Computed values

strontium tin telluride SrSn2Te3 (space group Immm, orthorhombic), (010)-oriented surface, 9.6-Å-thick slab by r2SCAN+SOC -> conduction band minimum below the vacuum level 3.41 eV
beryllium zinc telluride BeZnTe2 (space group Pna2_1, orthorhombic), (010)-oriented surface, 8.2-Å-thick slab by DFT (r2SCAN) -> specific surface energy 0.32 J m-2
Mg2V2O7 (space group C2/c), neutral O vacancy (site 3 of 4), 44-atom cell by DFT (r2SCAN) -> maximum change in position of a host atom 0.307 angstrom
La-Rh-Co compound La6RhCo2 (space group P-31m, trigonal) by r2SCAN+rVV10 -> formation energy per atom -0.12 eV/atom